Calculated properties

A Pt dopant on a Cu site ($\mathrm{Pt_{Cu}}$) (next to 2 Cu and 4 Zn) in monoclinic Ba$_2$Cu$_4$Zn$_5$ (space group #12) (doped with 12.5% platinum) was studied in rev-vdW-DF2, where its D(E) averaged from about 0.4 eV below to about 0.4 eV above E$_F$ equals 0.447 states/eV per atom. A Na dopant on a Ca site ($\mathrm{Na_{Ca}}$) in cubic AgCaCu$_4$ (space group #216) (substitution level 1/4) was studied in DFT-LDA, where its D(E) averaged from about 0.4 eV below to about 0.4 eV above E$_F$ equals 0.349 states/eV per atom. orthorhombic Cl$_2$IV (space group #63) was studied in rVV10, where its D(E) averaged from about 0.4 eV below to about 0.4 eV above E$_F$ equals 0.605 states/eV per atom, its spin polarization near E$_F$ equals 90.85 % and its largest atomic spin magnetic moment equals 1.822 μB. orthorhombic MoReSe$_4$ (space group #59) was studied in DFT-LDA, where its D(E) averaged from about 0.4 eV below to about 0.4 eV above E$_F$ equals 0.420 states/eV per atom.